Compound	System	Theory	Remark	E_mean over all O sites − E_min (lowest found), charge state +1 [eV]	σE over all O sites, q = +1 [eV]
H_i in a-In-W-Zn-O (In:W:Zn = 3:1:2)	155-atom supercell, sample 1	r2SCAN	a learned potential made the glass; not checked against measurements	0.83	0.46
interstitial hydrogen in amorphous SnO2	156-atom supercell, sample 1	r2SCAN	a learned potential made the glass; not checked against measurements	1.02	0.49
H_i in a-In-Sn-Zn-O (In:Sn:Zn = 1:1:1)	150-atom supercell, sample 4	r2SCAN	a learned potential made the glass; not checked against measurements	0.89	0.42